Computed values

At the r2SCAN with a full core hole level, an O atom (neighbours Zn at 1.89 Å (which has 4 O), Zn at 1.94 Å (4 O), Zn at 2.12 Å (5 O), In at 2.14 Å (5 O)) in amorphous InGaZnO4 (cooled at 270 K/ps) (defect-free, quenched sample 4, 1 eV broadening, energy scale calibrated to ZnO's measured peak) (remark: such values missed their lab check; a learned potential made the glass) shows an O K-edge absorption onset at a cross section of 0.25 Mb of 531.72 eV, a normalized first moment of the O K-edge XAS spectrum over 528–548 eV of 538.68 eV, an O K-edge NEXAFS peak position (1st of 2) of 533.9 eV and an O K-edge absorption peak energy (2nd of 2 peaks) of 538.6 eV.